Simulation summary

Task: estimate the r2SCAN meta-GGA result for the 193Ir Mössbauer spectrum of Mg3IrBi [Pmma].
Answer: quadrupole splitting (Ir) -4.09 mm/s, field gradient Vzz (Ir) -25.8 ×10²¹ V/m² and field gradient's asymmetry (Ir) 0.40

Q: What does HSE06+SOC give for 2H-MoSeS [P63mc]?
A: The undoped carriers of each sign (600 K) is 2.4e+14 per cm³.

Task: estimate the r2SCAN meta-GGA result for SrAu₂Si₂ [I4/mmm, No. 139].
Answer: quadrupole coupling size (Au) 54.9 MHz and highest NQR line (Au) 27.5 MHz

Q: What does r²SCAN+SOC give for Co₂Al₃ [I4/mmm, No. 139]?
A: The magnetic anisotropy constant is -0.13 MJ/m³ and the magnetic anisotropy energy is -0.024 meV per magnetic atom.

Q: What does r²SCAN+SOC give for cotunnite-type thorium disulfide?
A: The undoped conductivity over relaxation time (600 K) is 7.9e-06 ×10¹⁸ per Ω m s.

Task: estimate the r²SCAN+SOC result for TiCr3Al2C2 [P3m1].
Answer: orbital moments (spins along [0.50 1 −0.28], Ti) 0.000 μB and orbital moments (spins along [0.50 1 0.13], Ti) -0.005 μB

Q: What does r2SCAN meta-GGA give for Y4Co3 [R-3m] (remark: With all its spins parallel, the crystal lies 49 meV per spin above this order in r2SCAN, which is far more than in the model. So its spins don't follow the model, and none of these values can be relied on)?
A: The Curie Weiss temperature is 380 K.

Q: What does r²SCAN with HSE06 band edges give for Zr on Sc's site in Sc2WO6 [P42/mnm] (in the growth that favours it most) (remark: further charges may be stable)?
A: The formation energy with Fermi level at valence band top (charge 0) is 0.54 eV.